Relaxed structures from a DFT study of these cases:
- a 2-atom Re cluster on bare β-Mo2N(001)
- a single Re adatom on bare β-Mo2N(001)
- a 3-atom Re cluster on bare β-Mo2N(001)
- a 4-atom Re cluster on bare β-Mo2N(001)
- a 5-atom Re cluster on bare β-Mo2N(001)
- a 6-atom Re cluster on bare β-Mo2N(001)

They can include metastable forms and reference structures, such as a clean host or a free molecule. Learned potentials proposed many of the starting structures, and made any amorphous part.

A slab (Mo64N32Re3, net moment 2.1 μB), relaxed in r2SCAN+rVV10 with the first 48 atoms held:
99
Lattice="12.0144 0 0 0 12.0144 0 0 0 24.9" pbc="T T F"
Mo 3.004 0 2
Mo 9.011 0 2
Mo 0 3.004 2
Mo 6.007 3.004 2
Mo 3.004 6.007 2
Mo 9.011 6.007 2
Mo 0 9.011 2
Mo 6.007 9.011 2
N 4.505 1.502 2.11
N 10.513 1.502 2.11
N 1.502 4.505 2.11
N 7.509 4.505 2.11
N 4.505 7.509 2.11
N 10.513 7.509 2.11
N 1.502 10.513 2.11
N 7.509 10.513 2.11
Mo 0 0 2.221
Mo 6.007 0 2.221
Mo 3.004 3.004 2.221
Mo 9.011 3.004 2.221
Mo 0 6.007 2.221
Mo 6.007 6.007 2.221
Mo 3.004 9.011 2.221
Mo 9.011 9.011 2.221
Mo 1.502 1.502 3.975
Mo 7.509 1.502 3.975
Mo 4.505 4.505 3.975
Mo 10.513 4.505 3.975
Mo 1.502 7.509 3.975
Mo 7.509 7.509 3.975
Mo 4.505 10.513 3.975
Mo 10.513 10.513 3.975
N 3.004 0 4.085
N 9.011 0 4.085
N 0 3.004 4.085
N 6.007 3.004 4.085
N 3.004 6.007 4.085
N 9.011 6.007 4.085
N 0 9.011 4.085
N 6.007 9.011 4.085
Mo 4.505 1.502 4.196
Mo 10.513 1.502 4.196
Mo 1.502 4.505 4.196
Mo 7.509 4.505 4.196
Mo 4.505 7.509 4.196
Mo 10.513 7.509 4.196
Mo 1.502 10.513 4.196
Mo 7.509 10.513 4.196
Mo 5.916 6.098 5.9
N 1.526 1.485 6.063
N 7.501 1.492 6.088
N 4.493 4.511 6.084
N 10.52 4.511 6.087
N 1.498 7.513 6.057
N 7.501 7.52 6.084
N 4.498 10.513 6.057
N 10.527 10.487 6.063
Mo 0.064 11.953 6.139
Mo 3.026 3 6.199
Mo 9.06 2.954 6.168
Mo 0 5.995 6.169
Mo 2.985 9.031 6.165
Mo 9.016 8.988 6.199
Mo 6.021 12.013 6.169
Mo 5.886 2.879 6.263
Mo 0.037 2.991 6.28
Mo 2.96 5.982 6.288
Mo 9.136 6.129 6.262
Mo 0.02 9.001 6.298
Mo 6.031 9.051 6.288
Mo 3.013 11.994 6.3
Mo 9.021 11.976 6.28
Mo 7.361 4.654 7.783
Mo 10.635 1.379 7.932
Mo 4.482 7.531 7.89
Mo 1.502 1.492 8.047
Mo 1.483 4.496 7.991
N 5.898 6.116 7.973
Mo 1.546 7.489 8.046
Mo 1.527 10.487 7.966
Mo 4.525 10.469 8.046
Mo 7.519 10.532 7.99
Mo 10.522 10.513 8.046
Mo 4.633 1.562 8.098
Mo 7.544 1.602 8.139
Mo 4.436 4.39 8.124
Mo 10.414 4.474 8.139
Mo 10.453 7.382 8.095
Mo 7.626 7.578 8.124
N 9.286 2.729 8.295
N 0.038 5.985 8.306
N 6.031 11.975 8.303
N 2.941 2.955 8.373
N 2.994 9.02 8.374
N 9.061 9.073 8.374
N 0.098 11.916 8.383
Re 6.49 3.394 9.623
Re 8.609 5.512 9.628
Re 7.731 4.266 11.395

A slab (Mo64N32Re3, net moment 1 μB), relaxed in RPBE with the first 48 atoms held:
99
Lattice="12.0144 0 0 0 12.0144 0 0 0 24.9" pbc="T T F"
Mo 3.004 0 2
Mo 9.011 0 2
Mo 0 3.004 2
Mo 6.007 3.004 2
Mo 3.004 6.007 2
Mo 9.011 6.007 2
Mo 0 9.011 2
Mo 6.007 9.011 2
N 4.505 1.502 2.11
N 10.513 1.502 2.11
N 1.502 4.505 2.11
N 7.509 4.505 2.11
N 4.505 7.509 2.11
N 10.513 7.509 2.11
N 1.502 10.513 2.11
N 7.509 10.513 2.11
Mo 0 0 2.221
Mo 6.007 0 2.221
Mo 3.004 3.004 2.221
Mo 9.011 3.004 2.221
Mo 0 6.007 2.221
Mo 6.007 6.007 2.221
Mo 3.004 9.011 2.221
Mo 9.011 9.011 2.221
Mo 1.502 1.502 3.975
Mo 7.509 1.502 3.975
Mo 4.505 4.505 3.975
Mo 10.513 4.505 3.975
Mo 1.502 7.509 3.975
Mo 7.509 7.509 3.975
Mo 4.505 10.513 3.975
Mo 10.513 10.513 3.975
N 3.004 0 4.085
N 9.011 0 4.085
N 0 3.004 4.085
N 6.007 3.004 4.085
N 3.004 6.007 4.085
N 9.011 6.007 4.085
N 0 9.011 4.085
N 6.007 9.011 4.085
Mo 4.505 1.502 4.196
Mo 10.513 1.502 4.196
Mo 1.502 4.505 4.196
Mo 7.509 4.505 4.196
Mo 4.505 7.509 4.196
Mo 10.513 7.509 4.196
Mo 1.502 10.513 4.196
Mo 7.509 10.513 4.196
N 1.52 1.488 6.111
N 7.505 1.499 6.138
N 4.49 4.502 6.116
N 10.515 4.509 6.138
Mo 5.926 6.088 6.059
N 1.497 7.509 6.11
N 7.513 7.525 6.116
N 4.506 10.517 6.11
N 10.527 10.495 6.111
Mo 9.042 2.973 6.247
Mo 2.992 9.023 6.229
Mo 0.053 11.961 6.206
Mo 6.027 0.011 6.265
Mo 5.907 2.905 6.31
Mo 0.037 3 6.335
Mo 3.019 3.002 6.262
Mo 2.961 5.988 6.341
Mo 12.004 5.988 6.265
Mo 9.11 6.107 6.31
Mo 0.011 8.996 6.345
Mo 9.012 8.995 6.262
Mo 6.026 9.053 6.34
Mo 3.018 12.003 6.345
Mo 9.015 11.978 6.335
Mo 7.386 4.628 7.944
Mo 10.628 1.387 8.026
Mo 4.469 7.546 8.005
Mo 1.504 1.483 8.118
Mo 1.487 4.495 8.091
Mo 1.531 7.501 8.121
Mo 1.523 10.492 8.058
Mo 4.513 10.483 8.121
Mo 7.519 10.528 8.091
Mo 10.531 10.51 8.118
Mo 4.623 1.573 8.191
Mo 7.526 1.584 8.222
Mo 4.475 4.419 8.184
Mo 10.43 4.489 8.222
N 5.888 6.126 8.168
Mo 10.442 7.391 8.191
Mo 7.595 7.54 8.184
N 9.273 2.742 8.399
N 0.046 5.995 8.437
N 6.02 11.968 8.437
N 2.954 2.97 8.459
N 2.983 9.032 8.492
N 9.045 9.061 8.459
N 0.093 11.922 8.507
Re 6.486 3.381 9.811
Re 8.634 5.529 9.811
Re 7.705 4.31 11.597

A slab (Mo64N32Re4), relaxed in PBEsol with the first 48 atoms held:
100
Lattice="12.0144 0 0 0 12.0144 0 0 0 24.9" pbc="T T F"
Mo 3.004 0 2
Mo 9.011 0 2
Mo 0 3.004 2
Mo 6.007 3.004 2
Mo 3.004 6.007 2
Mo 9.011 6.007 2
Mo 0 9.011 2
Mo 6.007 9.011 2
N 4.505 1.502 2.11
N 10.513 1.502 2.11
N 1.502 4.505 2.11
N 7.509 4.505 2.11
N 4.505 7.509 2.11
N 10.513 7.509 2.11
N 1.502 10.513 2.11
N 7.509 10.513 2.11
Mo 0 0 2.221
Mo 6.007 0 2.221
Mo 3.004 3.004 2.221
Mo 9.011 3.004 2.221
Mo 0 6.007 2.221
Mo 6.007 6.007 2.221
Mo 3.004 9.011 2.221
Mo 9.011 9.011 2.221
Mo 1.502 1.502 3.975
Mo 7.509 1.502 3.975
Mo 4.505 4.505 3.975
Mo 10.513 4.505 3.975
Mo 1.502 7.509 3.975
Mo 7.509 7.509 3.975
Mo 4.505 10.513 3.975
Mo 10.513 10.513 3.975
N 3.004 0 4.085
N 9.011 0 4.085
N 0 3.004 4.085
N 6.007 3.004 4.085
N 3.004 6.007 4.085
N 9.011 6.007 4.085
N 0 9.011 4.085
N 6.007 9.011 4.085
Mo 4.505 1.502 4.196
Mo 10.513 1.502 4.196
Mo 1.502 4.505 4.196
Mo 7.509 4.505 4.196
Mo 4.505 7.509 4.196
Mo 10.513 7.509 4.196
Mo 1.502 10.513 4.196
Mo 7.509 10.513 4.196
Mo 6.051 5.963 5.97
Mo 2.959 9.055 5.967
Mo 11.996 0.018 6.145
N 1.496 1.507 6.058
N 7.515 1.497 6.059
Mo 9.029 2.985 6.145
N 4.505 4.497 6.058
N 10.517 4.5 6.058
N 1.494 7.509 6.058
N 7.517 7.509 6.058
N 4.506 10.521 6.058
N 10.508 10.518 6.058
Mo 6.006 0.002 6.167
Mo 3.005 3.002 6.167
Mo 2.889 5.893 6.219
Mo 12.013 6.008 6.167
Mo 9.012 9.01 6.168
Mo 6.122 9.126 6.218
Mo 3.003 0.004 6.267
Mo 9.045 0.034 6.269
Mo 6.008 3.001 6.267
Mo 11.981 2.97 6.269
Mo 9.014 6.006 6.267
Mo 12.012 9.012 6.267
Mo 4.506 7.511 7.843
Mo 1.504 1.46 8.028
Mo 4.505 1.502 7.963
Mo 7.508 1.543 8.028
Mo 10.513 1.501 7.96
Mo 7.52 4.494 7.954
Mo 10.471 4.507 8.028
N 6.08 5.936 8.042
Mo 10.512 7.509 7.963
N 2.934 9.081 8.04
Mo 1.492 10.523 7.954
Mo 10.555 10.511 8.028
Mo 4.379 4.457 8.083
Mo 1.55 4.553 8.053
Mo 1.452 7.382 8.082
Mo 7.555 7.637 8.082
Mo 7.461 10.464 8.053
Mo 4.633 10.56 8.082
N 11.987 0.027 8.326
N 6.047 0.08 8.329
N 2.964 2.924 8.329
N 9.039 2.976 8.327
N 11.934 5.968 8.329
N 9.091 9.05 8.329
Re 3.225 6.231 9.714
Re 5.782 8.787 9.719
Re 5.614 6.397 9.941
Re 3.392 8.619 9.94

A slab (Mo64N32Re4), relaxed in PBEsol with the first 48 atoms held:
100
Lattice="12.0144 0 0 0 12.0144 0 0 0 24.9" pbc="T T F"
Mo 3.004 0 2
Mo 9.011 0 2
Mo 0 3.004 2
Mo 6.007 3.004 2
Mo 3.004 6.007 2
Mo 9.011 6.007 2
Mo 0 9.011 2
Mo 6.007 9.011 2
N 4.505 1.502 2.11
N 10.513 1.502 2.11
N 1.502 4.505 2.11
N 7.509 4.505 2.11
N 4.505 7.509 2.11
N 10.513 7.509 2.11
N 1.502 10.513 2.11
N 7.509 10.513 2.11
Mo 0 0 2.221
Mo 6.007 0 2.221
Mo 3.004 3.004 2.221
Mo 9.011 3.004 2.221
Mo 0 6.007 2.221
Mo 6.007 6.007 2.221
Mo 3.004 9.011 2.221
Mo 9.011 9.011 2.221
Mo 1.502 1.502 3.975
Mo 7.509 1.502 3.975
Mo 4.505 4.505 3.975
Mo 10.513 4.505 3.975
Mo 1.502 7.509 3.975
Mo 7.509 7.509 3.975
Mo 4.505 10.513 3.975
Mo 10.513 10.513 3.975
N 3.004 0 4.085
N 9.011 0 4.085
N 0 3.004 4.085
N 6.007 3.004 4.085
N 3.004 6.007 4.085
N 9.011 6.007 4.085
N 0 9.011 4.085
N 6.007 9.011 4.085
Mo 4.505 1.502 4.196
Mo 10.513 1.502 4.196
Mo 1.502 4.505 4.196
Mo 7.509 4.505 4.196
Mo 4.505 7.509 4.196
Mo 10.513 7.509 4.196
Mo 1.502 10.513 4.196
Mo 7.509 10.513 4.196
Mo 6.041 5.973 5.898
N 1.485 1.513 6.048
N 7.513 1.501 6.044
N 10.514 4.502 6.044
N 10.502 10.53 6.048
Mo 11.973 0.041 6.138
Mo 9.034 2.981 6.132
N 4.5 4.496 6.066
N 1.493 7.504 6.059
N 7.518 7.515 6.066
Mo 2.929 9.086 6.087
N 4.511 10.521 6.059
Mo 2.994 3.001 6.152
Mo 2.904 5.9 6.223
Mo 0.005 6.024 6.168
Mo 9.014 9.02 6.152
Mo 6.114 9.111 6.223
Mo 5.991 12.009 6.168
Mo 2.99 0.018 6.255
Mo 9.02 0.032 6.268
Mo 5.984 2.973 6.261
Mo 11.982 2.995 6.268
Mo 9.042 6.031 6.261
Mo 11.997 9.025 6.255
N 6.048 5.967 7.888
Mo 4.536 7.479 7.904
Mo 1.441 10.573 7.922
Mo 1.488 1.479 8.018
Mo 4.498 1.477 7.971
Mo 10.495 1.519 7.955
Mo 7.492 1.552 8.015
Mo 7.524 4.49 7.964
Mo 10.462 4.523 8.015
Mo 10.537 7.516 7.971
Mo 10.536 10.527 8.018
Mo 4.375 4.427 8.101
Mo 1.555 4.581 8.086
Mo 1.599 7.485 8.091
Mo 7.588 7.639 8.101
Mo 4.529 10.415 8.091
Mo 7.433 10.459 8.086
N 2.846 9.169 8.193
N 6.001 0.054 8.285
N 11.959 0.056 8.333
N 2.953 2.917 8.305
N 9.024 2.991 8.323
N 11.961 6.014 8.285
N 9.097 9.062 8.305
Re 3.285 6.242 9.63
Re 5.773 8.73 9.63
Re 5.846 6.169 9.884
Re 4.596 7.419 11.379

A slab (Mo64N32Re4), relaxed in PBEsol with the first 48 atoms held:
100
Lattice="12.0144 0 0 0 12.0144 0 0 0 24.9" pbc="T T F"
Mo 3.004 0 2
Mo 9.011 0 2
Mo 0 3.004 2
Mo 6.007 3.004 2
Mo 3.004 6.007 2
Mo 9.011 6.007 2
Mo 0 9.011 2
Mo 6.007 9.011 2
N 4.505 1.502 2.11
N 10.513 1.502 2.11
N 1.502 4.505 2.11
N 7.509 4.505 2.11
N 4.505 7.509 2.11
N 10.513 7.509 2.11
N 1.502 10.513 2.11
N 7.509 10.513 2.11
Mo 0 0 2.221
Mo 6.007 0 2.221
Mo 3.004 3.004 2.221
Mo 9.011 3.004 2.221
Mo 0 6.007 2.221
Mo 6.007 6.007 2.221
Mo 3.004 9.011 2.221
Mo 9.011 9.011 2.221
Mo 1.502 1.502 3.975
Mo 7.509 1.502 3.975
Mo 4.505 4.505 3.975
Mo 10.513 4.505 3.975
Mo 1.502 7.509 3.975
Mo 7.509 7.509 3.975
Mo 4.505 10.513 3.975
Mo 10.513 10.513 3.975
N 3.004 0 4.085
N 9.011 0 4.085
N 0 3.004 4.085
N 6.007 3.004 4.085
N 3.004 6.007 4.085
N 9.011 6.007 4.085
N 0 9.011 4.085
N 6.007 9.011 4.085
Mo 4.505 1.502 4.196
Mo 10.513 1.502 4.196
Mo 1.502 4.505 4.196
Mo 7.509 4.505 4.196
Mo 4.505 7.509 4.196
Mo 10.513 7.509 4.196
Mo 1.502 10.513 4.196
Mo 7.509 10.513 4.196
N 4.494 4.512 6.045
N 1.508 7.497 6.045
N 7.493 7.508 6.038
N 4.504 10.497 6.038
Mo 5.997 0.011 6.129
N 1.511 1.481 6.074
N 7.51 1.517 6.086
Mo 3.003 3.005 6.141
N 10.492 4.515 6.074
Mo 0.002 6.007 6.141
Mo 5.974 6.021 6.113
Mo 3.018 8.978 6.113
Mo 9.021 9.001 6.129
N 10.527 10.514 6.086
Mo 5.972 2.991 6.242
Mo 0.098 3.102 6.205
Mo 8.915 3.069 6.19
Mo 8.998 6.016 6.243
Mo 5.929 8.933 6.231
Mo 12.002 8.976 6.242
Mo 0.066 11.919 6.189
Mo 3.013 12.002 6.244
Mo 3.007 6.01 6.278
Mo 8.976 11.979 6.275
Mo 10.636 1.625 7.741
Mo 4.485 1.506 7.93
Mo 1.513 4.517 7.949
Mo 10.517 7.489 7.93
Mo 4.549 4.479 8.013
Mo 4.503 7.507 7.954
Mo 7.461 7.479 8.005
Mo 1.475 7.553 8.013
Mo 7.44 10.444 8.011
Mo 4.475 10.464 8.005
Mo 7.361 1.449 8.094
Mo 1.578 1.536 8.082
Mo 7.597 4.569 8.087
Mo 10.546 4.582 8.082
Mo 10.46 10.364 8.094
Mo 1.565 10.601 8.087
N 3.027 3.047 8.318
N 0.043 6.031 8.318
N 5.976 5.995 8.303
N 8.97 8.859 8.274
N 2.991 8.98 8.303
N 5.855 11.973 8.274
N 8.991 4.426 9.413
Re 8.933 11.936 9.38
N 1.423 11.995 9.413
Re 11.556 0.308 9.576
Re 9.319 2.546 9.575
Re 9.916 0.906 11.276

A slab (Mo64N32Re4, net moment 1 μB), relaxed in r2SCAN+rVV10 with the first 48 atoms held:
100
Lattice="12.0144 0 0 0 12.0144 0 0 0 24.9" pbc="T T F"
Mo 3.004 0 2
Mo 9.011 0 2
Mo 0 3.004 2
Mo 6.007 3.004 2
Mo 3.004 6.007 2
Mo 9.011 6.007 2
Mo 0 9.011 2
Mo 6.007 9.011 2
N 4.505 1.502 2.11
N 10.513 1.502 2.11
N 1.502 4.505 2.11
N 7.509 4.505 2.11
N 4.505 7.509 2.11
N 10.513 7.509 2.11
N 1.502 10.513 2.11
N 7.509 10.513 2.11
Mo 0 0 2.221
Mo 6.007 0 2.221
Mo 3.004 3.004 2.221
Mo 9.011 3.004 2.221
Mo 0 6.007 2.221
Mo 6.007 6.007 2.221
Mo 3.004 9.011 2.221
Mo 9.011 9.011 2.221
Mo 1.502 1.502 3.975
Mo 7.509 1.502 3.975
Mo 4.505 4.505 3.975
Mo 10.513 4.505 3.975
Mo 1.502 7.509 3.975
Mo 7.509 7.509 3.975
Mo 4.505 10.513 3.975
Mo 10.513 10.513 3.975
N 3.004 0 4.085
N 9.011 0 4.085
N 0 3.004 4.085
N 6.007 3.004 4.085
N 3.004 6.007 4.085
N 9.011 6.007 4.085
N 0 9.011 4.085
N 6.007 9.011 4.085
Mo 4.505 1.502 4.196
Mo 10.513 1.502 4.196
Mo 1.502 4.505 4.196
Mo 7.509 4.505 4.196
Mo 4.505 7.509 4.196
Mo 10.513 7.509 4.196
Mo 1.502 10.513 4.196
Mo 7.509 10.513 4.196
Mo 6.052 5.962 5.943
Mo 2.958 9.055 5.942
N 1.499 1.508 6.074
N 7.51 1.494 6.074
N 4.509 4.501 6.077
N 10.519 4.502 6.074
N 1.498 7.512 6.076
N 7.511 7.504 6.077
N 4.5 10.515 6.077
N 10.505 10.514 6.074
Mo 6 0.001 6.187
Mo 12.001 0.015 6.162
Mo 3.013 3.002 6.187
Mo 9.026 2.99 6.162
Mo 2.878 5.882 6.246
Mo 12.013 6.016 6.187
Mo 9.012 9.003 6.187
Mo 6.132 9.136 6.246
Mo 2.998 0 6.301
Mo 9.052 0.042 6.3
Mo 6.011 3.001 6.301
Mo 11.974 2.963 6.302
Mo 9.011 6.002 6.301
Mo 12.012 9.015 6.301
Mo 4.506 7.51 7.881
Mo 4.505 1.502 7.988
Mo 10.513 1.502 7.983
Mo 7.513 4.502 7.981
N 6.07 5.945 8.031
Mo 10.512 7.508 7.988
N 2.942 9.073 8.03
Mo 1.499 10.516 7.982
Mo 1.502 1.454 8.058
Mo 7.508 1.55 8.058
Mo 4.362 4.457 8.113
Mo 10.465 4.506 8.058
Mo 1.551 4.554 8.076
Mo 1.453 7.366 8.113
Mo 7.557 7.654 8.113
Mo 7.46 10.464 8.073
Mo 10.561 10.512 8.058
Mo 4.65 10.561 8.113
N 11.986 0.028 8.372
N 6.056 0.089 8.378
N 2.956 2.915 8.379
N 9.04 2.975 8.372
N 11.925 5.959 8.378
N 9.099 9.06 8.378
Re 3.24 6.245 9.789
Re 5.766 8.77 9.792
Re 5.625 6.384 9.964
Re 3.38 8.63 9.963

A slab (Mo64N32Re4), relaxed in RPBE with the first 48 atoms held:
100
Lattice="12.0144 0 0 0 12.0144 0 0 0 24.9" pbc="T T F"
Mo 3.004 0 2
Mo 9.011 0 2
Mo 0 3.004 2
Mo 6.007 3.004 2
Mo 3.004 6.007 2
Mo 9.011 6.007 2
Mo 0 9.011 2
Mo 6.007 9.011 2
N 4.505 1.502 2.11
N 10.513 1.502 2.11
N 1.502 4.505 2.11
N 7.509 4.505 2.11
N 4.505 7.509 2.11
N 10.513 7.509 2.11
N 1.502 10.513 2.11
N 7.509 10.513 2.11
Mo 0 0 2.221
Mo 6.007 0 2.221
Mo 3.004 3.004 2.221
Mo 9.011 3.004 2.221
Mo 0 6.007 2.221
Mo 6.007 6.007 2.221
Mo 3.004 9.011 2.221
Mo 9.011 9.011 2.221
Mo 1.502 1.502 3.975
Mo 7.509 1.502 3.975
Mo 4.505 4.505 3.975
Mo 10.513 4.505 3.975
Mo 1.502 7.509 3.975
Mo 7.509 7.509 3.975
Mo 4.505 10.513 3.975
Mo 10.513 10.513 3.975
N 3.004 0 4.085
N 9.011 0 4.085
N 0 3.004 4.085
N 6.007 3.004 4.085
N 3.004 6.007 4.085
N 9.011 6.007 4.085
N 0 9.011 4.085
N 6.007 9.011 4.085
Mo 4.505 1.502 4.196
Mo 10.513 1.502 4.196
Mo 1.502 4.505 4.196
Mo 7.509 4.505 4.196
Mo 4.505 7.509 4.196
Mo 10.513 7.509 4.196
Mo 1.502 10.513 4.196
Mo 7.509 10.513 4.196
N 1.501 1.508 6.128
N 7.51 1.496 6.127
N 4.508 4.498 6.118
N 10.519 4.504 6.127
Mo 6.042 5.972 6.056
N 1.494 7.511 6.118
N 7.517 7.507 6.117
Mo 2.968 9.046 6.054
N 4.503 10.521 6.118
N 10.506 10.514 6.127
Mo 12.001 0.013 6.236
Mo 9.024 2.99 6.236
Mo 9.045 0.034 6.346
Mo 3.014 3.006 6.26
Mo 11.981 2.97 6.346
Mo 2.903 5.907 6.29
Mo 0.002 6.018 6.26
Mo 9.009 9 6.26
Mo 6.107 9.111 6.29
Mo 5.997 12.012 6.26
Mo 3.001 0.005 6.355
Mo 6.01 2.999 6.355
Mo 9.016 6.005 6.355
Mo 12.01 9.014 6.355
Mo 4.506 7.51 8.038
Mo 1.498 1.467 8.134
Mo 4.506 1.502 8.085
Mo 7.513 1.537 8.134
Mo 10.513 1.502 8.076
Mo 7.524 4.491 8.078
Mo 10.477 4.502 8.134
Mo 10.512 7.509 8.085
Mo 1.488 10.527 8.078
Mo 10.548 10.516 8.134
Mo 4.372 4.478 8.187
Mo 1.561 4.565 8.164
N 6.073 5.942 8.176
Mo 1.474 7.375 8.187
Mo 7.535 7.643 8.187
N 2.94 9.076 8.174
Mo 4.64 10.539 8.187
Mo 7.45 10.453 8.164
N 11.985 0.029 8.489
N 6.049 0.079 8.487
N 2.962 2.925 8.487
N 9.041 2.974 8.489
N 11.936 5.965 8.487
N 9.089 9.053 8.487
Re 3.237 6.242 9.979
Re 5.771 8.776 9.981
Re 5.652 6.361 10.133
Re 3.356 8.657 10.132

A slab (Mo64N32Re4), relaxed in r2SCAN+rVV10 with the first 48 atoms held:
100
Lattice="12.0144 0 0 0 12.0144 0 0 0 24.9" pbc="T T F"
Mo 3.004 0 2
Mo 9.011 0 2
Mo 0 3.004 2
Mo 6.007 3.004 2
Mo 3.004 6.007 2
Mo 9.011 6.007 2
Mo 0 9.011 2
Mo 6.007 9.011 2
N 4.505 1.502 2.11
N 10.513 1.502 2.11
N 1.502 4.505 2.11
N 7.509 4.505 2.11
N 4.505 7.509 2.11
N 10.513 7.509 2.11
N 1.502 10.513 2.11
N 7.509 10.513 2.11
Mo 0 0 2.221
Mo 6.007 0 2.221
Mo 3.004 3.004 2.221
Mo 9.011 3.004 2.221
Mo 0 6.007 2.221
Mo 6.007 6.007 2.221
Mo 3.004 9.011 2.221
Mo 9.011 9.011 2.221
Mo 1.502 1.502 3.975
Mo 7.509 1.502 3.975
Mo 4.505 4.505 3.975
Mo 10.513 4.505 3.975
Mo 1.502 7.509 3.975
Mo 7.509 7.509 3.975
Mo 4.505 10.513 3.975
Mo 10.513 10.513 3.975
N 3.004 0 4.085
N 9.011 0 4.085
N 0 3.004 4.085
N 6.007 3.004 4.085
N 3.004 6.007 4.085
N 9.011 6.007 4.085
N 0 9.011 4.085
N 6.007 9.011 4.085
Mo 4.505 1.502 4.196
Mo 10.513 1.502 4.196
Mo 1.502 4.505 4.196
Mo 7.509 4.505 4.196
Mo 4.505 7.509 4.196
Mo 10.513 7.509 4.196
Mo 1.502 10.513 4.196
Mo 7.509 10.513 4.196
Mo 2.954 9.059 5.937
N 1.494 1.508 6.055
N 7.515 1.478 6.062
Mo 3.021 3.001 6.143
Mo 9.053 2.962 6.138
N 4.503 4.511 6.08
N 10.533 4.496 6.062
Mo 6.019 5.995 6.15
N 1.504 7.511 6.069
N 7.5 7.508 6.079
Mo 9.012 8.993 6.142
N 4.502 10.508 6.069
N 10.503 10.518 6.055
Mo 11.995 0.02 6.154
Mo 0.012 6.028 6.184
Mo 5.986 12.002 6.184
Mo 2.997 0.019 6.269
Mo 9.062 0.033 6.282
Mo 6.042 2.985 6.277
Mo 11.982 2.953 6.283
Mo 2.914 5.915 6.311
Mo 9.029 5.972 6.277
Mo 11.992 9.017 6.269
Mo 6.098 9.1 6.31
Mo 7.615 4.399 7.943
Mo 1.491 10.523 7.922
Mo 1.528 1.431 8.037
Mo 4.513 1.515 7.983
Mo 7.511 1.52 8.044
Mo 10.532 1.483 7.971
Mo 10.497 4.503 8.044
Mo 10.499 7.501 7.982
N 2.895 9.118 8.013
Mo 10.584 10.486 8.037
Mo 4.494 4.401 8.127
Mo 1.539 4.494 8.084
Mo 1.41 7.384 8.123
Mo 7.612 7.523 8.127
Mo 4.311 7.704 8.064
Mo 7.52 10.476 8.084
Mo 4.63 10.605 8.122
N 6.204 5.81 8.221
N 2.974 2.91 8.309
N 9.104 9.04 8.309
N 12.01 0.004 8.367
N 6.056 0.095 8.352
N 9.088 2.927 8.371
N 11.919 5.96 8.352
Re 3.113 6.049 9.54
Re 5.965 8.901 9.541
Re 5.565 6.447 10.029
Re 4.006 8.008 10.778

A slab (Mo64N32Re4), relaxed in RPBE with the first 48 atoms held:
100
Lattice="12.0144 0 0 0 12.0144 0 0 0 24.9" pbc="T T F"
Mo 3.004 0 2
Mo 9.011 0 2
Mo 0 3.004 2
Mo 6.007 3.004 2
Mo 3.004 6.007 2
Mo 9.011 6.007 2
Mo 0 9.011 2
Mo 6.007 9.011 2
N 4.505 1.502 2.11
N 10.513 1.502 2.11
N 1.502 4.505 2.11
N 7.509 4.505 2.11
N 4.505 7.509 2.11
N 10.513 7.509 2.11
N 1.502 10.513 2.11
N 7.509 10.513 2.11
Mo 0 0 2.221
Mo 6.007 0 2.221
Mo 3.004 3.004 2.221
Mo 9.011 3.004 2.221
Mo 0 6.007 2.221
Mo 6.007 6.007 2.221
Mo 3.004 9.011 2.221
Mo 9.011 9.011 2.221
Mo 1.502 1.502 3.975
Mo 7.509 1.502 3.975
Mo 4.505 4.505 3.975
Mo 10.513 4.505 3.975
Mo 1.502 7.509 3.975
Mo 7.509 7.509 3.975
Mo 4.505 10.513 3.975
Mo 10.513 10.513 3.975
N 3.004 0 4.085
N 9.011 0 4.085
N 0 3.004 4.085
N 6.007 3.004 4.085
N 3.004 6.007 4.085
N 9.011 6.007 4.085
N 0 9.011 4.085
N 6.007 9.011 4.085
Mo 4.505 1.502 4.196
Mo 10.513 1.502 4.196
Mo 1.502 4.505 4.196
Mo 7.509 4.505 4.196
Mo 4.505 7.509 4.196
Mo 10.513 7.509 4.196
Mo 1.502 10.513 4.196
Mo 7.509 10.513 4.196
Mo 6.043 5.972 5.94
N 1.486 1.514 6.113
N 7.507 1.5 6.106
N 4.502 4.502 6.132
N 10.515 4.507 6.106
N 1.492 7.505 6.129
N 7.512 7.513 6.132
N 4.509 10.522 6.129
N 10.501 10.528 6.112
Mo 11.975 0.04 6.219
Mo 2.998 3.005 6.242
Mo 9.034 2.981 6.199
Mo 9.01 9.017 6.242
Mo 2.941 9.073 6.179
Mo 2.995 0.025 6.34
Mo 9.017 0.033 6.347
Mo 5.982 2.972 6.343
Mo 11.982 2.997 6.347
Mo 2.904 5.91 6.299
Mo 0.005 6.033 6.272
Mo 9.042 6.032 6.343
Mo 11.989 9.019 6.34
Mo 6.104 9.111 6.299
Mo 5.982 12.01 6.272
N 6.024 5.991 7.964
Mo 1.439 10.575 8.033
Mo 1.477 1.481 8.119
Mo 4.491 1.476 8.096
Mo 10.489 1.526 8.067
Mo 7.491 1.55 8.115
Mo 7.518 4.496 8.102
Mo 10.465 4.524 8.115
Mo 4.525 7.49 8.056
Mo 10.538 7.523 8.096
Mo 10.534 10.537 8.119
Mo 4.369 4.444 8.215
Mo 1.568 4.593 8.206
Mo 1.599 7.47 8.208
Mo 7.57 7.646 8.215
Mo 4.545 10.415 8.208
Mo 7.422 10.447 8.206
N 2.843 9.171 8.323
N 6.003 0.058 8.449
N 11.956 6.012 8.45
N 11.951 0.064 8.492
N 2.945 2.917 8.451
N 9.018 2.997 8.475
N 9.098 9.069 8.451
Re 3.337 6.257 9.854
Re 5.759 8.678 9.854
Re 5.928 6.086 10.019
Re 4.774 7.241 11.676
